Simulation summary

Compound & System & Method & Remark & Result \\
\hline
bare Ru(0001) surface & reaction HfCp(NMe2)3 → C11H22HfN3* + H* (by C-H scission; HfCp(NMe2)3 = (cyclopentadienyl)tris(dimethylamido)hafnium) at a full inhibitor layer of 2,2,6,6-tetramethyl-3,5-heptanedione (enol) (bound by Hthd → C11H19O2* + ½ H2; 1.9 per nm²), 1.57 nm² cell, gas at 10 Pa & transition-state theory on r2SCAN+rVV10 & not checked against measurements; a product has no bond to the surface, and might desorb; with estimated vibrations & log10 k_r (reverse reaction, k_r in s⁻¹) at 250 °C 7.0 \\
gas-phase dissociation PhOMe⁺ → Ph⁺ + OCH3 & parent molecule: anisole & ωB97M-V//ωB97X-D3(BJ) & not checked against measurements & dissociation energy at 0 K 4.31 eV \\